DFT results

(101)-oriented alpha-cristobalite SiO<sub>2</sub> with 4.9 Q3 Si-OH surface sites per nm², gain peak (mostly the bend of OH bonded to Hf and Si) in the infrared difference spectrum (after less before, reacting groups only, field normal to the surface, 20 cm-1 line width) of the step O-H* + HfBr4 → O-HfBr3* + HBr, supercell cross-section 1.6 nm² by r2SCAN+rVV10 (remark: not checked against measurements; the product may have lower forms) -> IR intensity gain per cell, expressed as a single line of equal peak height 130 km/mol
Si(001)-2×1 with adsorbed H on all spectator sites, gain peak (mostly the antisymmetric Si-H stretch of SiH3 bonded to Si) in the infrared difference spectrum (after less before, reacting groups only, field normal to the surface, 20 cm-1 line width) of the step Si2H6(g) → Si2H5* + H* (at the two atoms of one dimer (bare Si and bare Si)), supercell cross-section 2.4 nm² by r2SCAN+rVV10 (remark: not checked against measurements; this method's intensities are noisy on Si and Ge, and weak ones by twofold or more; the product may have lower forms) -> IR intensity gain per cell, expressed as a single line of equal peak height 66 km/mol